First-principles data

Calculations on Si diffusion along the Σ9 (221)[1-10] STGB in fcc Al with r²SCAN (remark: this method missed its lab check) yield a relative stability of substitutional Si (energy above the lowest-energy Si state there) of 0.00 eV, an E(Si_Al + V_Al pair) − E(most stable Si state there) of 0.43 eV and a relative energy of the Si interstitial or interstitialcy, referenced to the most stable Si state there of 0.27 eV.